DFT results

When tantalum molybdenum nitride (TaMoN2) (Imm2, No. 44) (+2.4% uniaxial strain along [010], other dimensions held) is calculated with DFT (PBEsol), the near-Fermi-level density of states (DOS, window half-width ≈ 0.2 eV) is 0.414 states/eV per atom, the E_strain is 14.12 meV per atom and the uniaxial stress σ (positive in tension) is 18.21 GPa.
We ran DFT (r2SCAN) on PtCo3Ge2Si2 (Pm) (-2% uniaxial strain along [001]) and found that its near-Fermi-level density of states (DOS, window half-width ≈ 0.2 eV) is 0.415 states/eV per atom, its E_strain is 3.560 meV per atom and its uniaxial stress σ (positive in tension) is -4.004 GPa.
When titanium iridium oxide (TiIrO4) (I-4m2, No. 119) (-1% uniaxial strain along [110]) is calculated with DFT (PBE), the near-Fermi-level density of states (DOS, window half-width ≈ 0.2 eV) is 0.590 states/eV per atom, the E_strain is 0.517 meV per atom and the uniaxial stress σ (positive in tension) is -1.402 GPa.
When the Ta-Nb-Ni-Al compound TaNbNi2Al4 (Cm, No. 8) (at 7.5 GPa) is calculated with DFT (LDA), the near-Fermi-level density of states (DOS, window half-width ≈ 0.2 eV) is 0.742 states/eV per atom.